With r2SCAN, we obtain for cubic perovskite CsEuF₃ an imaginary dielectric function ε2 (interband only) at 0.5 eV of 0.06, an imaginary dielectric function ε2 (interband only) at 0.75 eV of 0.06, an imaginary dielectric function ε2 (interband only) at 1 eV of 0.06, an imaginary dielectric function ε2 (interband only) at 1.25 eV of 0.09, an imaginary dielectric function ε2 (interband only) at 1.5 eV of 0.14 and an imaginary dielectric function ε2 (interband only) at 2 eV of 1.5.
Calculations on intermetallic YHf₄Ir₅ (space group P4/mmm) with r2SCAN yield a density of states at the Fermi energy of 0.61 per eV per atom.
With r²SCAN+U, we obtain for ZnCr₂(PO₄)₂ (space group C2/c) a me*[010] of 2.3 m0, an electron effective mass me* along the c direction of 2.4 m0 and an electron effective mass perpendicular to the bc plane of 40 m0.
With r2SCAN, we obtain for intermetallic Co₃Ni (space group Pm3̄m) a shear modulus of elasticity of 86.1 GPa, a Young's modulus E of 228 GPa, a Poisson's ratio (μ) of 0.32, a ρ of 9.14 g/cc, a K of 213 GPa and a universal anisotropy factor AU of 4.5.
Calculations on Hf₂TiNi₄As₄ (hafnium titanium nickel arsenide) (space group Pm) with r2SCAN yield a Ni–As nearest-neighbor distance of 2.34 Å, a Hf–As nearest-neighbor distance of 2.58 Å and a Ti–As nearest-neighbor distance of 2.65 Å.
With r2SCAN, we obtain for AgCu₂F₈ (silver copper fluoride) (space group P2₁/c) an incompressibility of 32 GPa.
With r2SCAN, we obtain for CaZn₂As₂ (calcium zinc arsenide) (space group P3̄m1) an effective mass of electrons in the (001) plane of 0.13 m0 and an electron effective mass me* along the c direction of 3.7 m0.
With r2SCAN, we obtain for A15 iron a magnetic moment of 2.69 μ_B/atom. In experiments on Fe (phase not stated), the saturation moment per atom is 2.2 μB (300 K, bulk value).
Calculations on rhombohedral samarium oxyfluoride with r²SCAN shifted to the HSE06 gap yield a n⊥c (λ = 589 nm) of 1.83 and a n (E ∥ c, λ = 589 nm) of 1.80. In the lab, SmOF (phase not stated) shows a refractive index of 1.82 (at 589 nm).
With r²SCAN+rVV10, we obtain for CsRbAs₂P (space group Fmmm) a splitting of the top two valence bands of 0.55 eV.
Calculations on Sc₃GeTe₂ (space group C2/c) with r2SCAN (remark: metallic, and in good metals electrons carry most of the heat) yield a B/G of 1.55, a compressional wave velocity of 4.94 km s⁻¹, a transverse elastic wave velocity vt of 2.91 km s⁻¹, a mean acoustic wave velocity of 3.23 km s⁻¹, a Debye temperature θD of 333 K and a minimum phonon thermal conductivity of 0.72 W/(m·K).
With r2SCAN, we obtain for Y₁₁Si₁₀ (yttrium silicide) (space group I4/mmm) a magnetic moment of 0.03 μ_B/atom.
Calculations on Zr₈S₃ (zirconium sulfide) (space group C2/m) with r2SCAN yield an electron occupation of the 4d subshell per zirconium atom of 3.2, a Zr 4d-band center vs. EF (occupied states) of -1.73 eV, an electron occupation of the 3p subshell per sulfur atom of 4.5 and a S 3p-band center vs. EF (occupied states) of -5.84 eV.
Calculations on intermetallic CaZrTiIr₂ (space group I4̄m2) with r2SCAN yield a real permittivity ε′ at 633 nm of 4.7 and an absorptive part ε2 of the complex permittivity for 633 nm light of 14.
With r2SCAN, we obtain for Ca₂CuGe₃ (calcium copper germanide) (space group Pmm2) a volume-specific absorption cross-section σ_abs/V of a small sphere in H₂O (400–700 nm) of 9.6 μm²/μm³ and a volume-specific absorption cross-section σ_abs/V of a small sphere in H₂O (700–1350 nm) of 8.9 μm²/μm³.
With r2SCAN, we obtain for YNi6P4 (space group P-6m2) an imaginary dielectric function ε2 (interband only) at 3 eV of 11 and an imaginary dielectric function ε2 (interband only) at 5 eV of 7.7.